Simulation summary

When Bi6O8S [R-3, rhombohedral] is calculated with r2SCAN meta-GGA, the modulus of elasticity in shear is 22 GPa and the modulus of elasticity in tension is 47 GPa. We ran r2SCAN meta-GGA on K2LiGaF6 [Fm-3m, cubic] and found that its modulus of elasticity in shear is 31 GPa and its modulus of elasticity in tension is 79 GPa. We ran r2SCAN meta-GGA on Ni6Ge2B [P-62m, hexagonal] and found that its modulus of elasticity in shear is 76 GPa and its modulus of elasticity in tension is 202 GPa. We ran r2SCAN meta-GGA on Co5SiB2 [I4/mcm] and found that its modulus of elasticity in shear is 103 GPa and its modulus of elasticity in tension is 271 GPa. When Sc3RuC4 [Immm, orthorhombic] is calculated with r2SCAN meta-GGA, the modulus of elasticity in shear is 120 GPa and the modulus of elasticity in tension is 299 GPa. When Nb5Pd4P4 [I4/m, tetragonal] is calculated with r2SCAN meta-GGA, the modulus of elasticity in shear is 78 GPa and the modulus of elasticity in tension is 207 GPa. When Ca3Si2P4 [P2_1/c, monoclinic] is calculated with r2SCAN meta-GGA, the modulus of elasticity in shear is 45 GPa and the modulus of elasticity in tension is 109 GPa. When ScBr2Cl [C2/m, monoclinic] is calculated with r²SCAN+rVV10, the modulus of elasticity in shear is 9 GPa and the modulus of elasticity in tension is 22 GPa. When BaAl2O(BO3)2 [R32, rhombohedral] is calculated with r2SCAN meta-GGA, the modulus of elasticity in shear is 29 GPa and the modulus of elasticity in tension is 80 GPa. We ran r2SCAN meta-GGA on CeCrB4 [Pbam, orthorhombic] and found that its modulus of elasticity in shear is 196 GPa and its modulus of elasticity in tension is 442 GPa. We ran r2SCAN meta-GGA on U2AsN2 [P-3m1, trigonal] and found that its modulus of elasticity in shear is 78 GPa and its modulus of elasticity in tension is 196 GPa. We ran r²SCAN+U on HfVI6 [P-31m, trigonal] and found that its modulus of elasticity in shear is 4 GPa and its modulus of elasticity in tension is 11 GPa. When Cs2Mo3O10 [C2/c] is calculated with r²SCAN+U, the modulus of elasticity in shear is 8 GPa and the modulus of elasticity in tension is 22 GPa. We ran r²SCAN+U+rVV10 on CuFeO3 [P2_12_12_1, orthorhombic] and found that its modulus of elasticity in shear is 69 GPa and its modulus of elasticity in tension is 176 GPa. We ran r2SCAN meta-GGA on Zr4CuGe [I422, tetragonal] and found that its modulus of elasticity in shear is 42 GPa and its modulus of elasticity in tension is 112 GPa. When Mn3V2Si3O12 garnet is calculated with r²SCAN+U, the modulus of elasticity in shear is 63 GPa and the modulus of elasticity in tension is 167 GPa. When SrCeV2O8 [I-4m2, tetragonal] is calculated with r²SCAN+U+rVV10, the modulus of elasticity in shear is 37.8 GPa and the modulus of elasticity in tension is 103 GPa. When TlFe(BO3)2 [R-3, rhombohedral] is calculated with r2SCAN meta-GGA, the modulus of elasticity in shear is 68 GPa and the modulus of elasticity in tension is 180 GPa. We ran r²SCAN+U on Ca3CoNb2O9 [P2_1/c, monoclinic] and found that its modulus of elasticity in shear is 78 GPa and its modulus of elasticity in tension is 200 GPa. We ran r2SCAN meta-GGA on La3RhPd [R3, rhombohedral] and found that its modulus of elasticity in shear is 7 GPa and its modulus of elasticity in tension is 21 GPa. We ran r2SCAN meta-GGA on K2NiF4-type Sr2MnO4 and found that its modulus of elasticity in shear is 85 GPa and its modulus of elasticity in tension is 211 GPa. When Y2NiOs3 [P6_3/mmc, hexagonal] is calculated with r2SCAN meta-GGA, the modulus of elasticity in shear is 68 GPa and the modulus of elasticity in tension is 183 GPa. We ran r2SCAN meta-GGA on CaTi2SnO6 [Pmm2, orthorhombic] and found that its modulus of elasticity in shear is 48.5 GPa and its modulus of elasticity in tension is 120 GPa. We ran r2SCAN meta-GGA on B11 TiAg [P4/nmm, tetragonal] and found that its modulus of elasticity in shear is 47 GPa and its modulus of elasticity in tension is 124 GPa. When Tb3CoNi [C2/m] is calculated with r2SCAN meta-GGA, the modulus of elasticity in shear is 25 GPa and the modulus of elasticity in tension is 66 GPa. We ran r²SCAN+rVV10 on RbSrCl3 [Pm-3m, cubic] and found that its modulus of elasticity in shear is 11 GPa and its modulus of elasticity in tension is 29 GPa. When Mg2Rh5GeB2 [P4/mbm, tetragonal] is calculated with r2SCAN meta-GGA, the modulus of elasticity in shear is 99 GPa and the modulus of elasticity in tension is 257 GPa. When YFeW2O8 [P-1, triclinic] is calculated with r²SCAN+U, the modulus of elasticity in shear is 67 GPa and the modulus of elasticity in tension is 176 GPa. We ran r2SCAN meta-GGA on Ca2BN2F [Pnma, orthorhombic] and found that its modulus of elasticity in shear is 31 GPa and its modulus of elasticity in tension is 84 GPa. When Cr5B3 [I4/mcm, tetragonal] is calculated with r2SCAN meta-GGA, the modulus of elasticity in shear is 215.8 GPa and the modulus of elasticity in tension is 526 GPa. When MgAlH5 [C222_1, orthorhombic] is calculated with r2SCAN meta-GGA, the modulus of elasticity in shear is 38 GPa and the modulus of elasticity in tension is 91 GPa. When MgGaVO4 [Imma] is calculated with r²SCAN+U, the modulus of elasticity in shear is 74 GPa and the modulus of elasticity in tension is 195 GPa.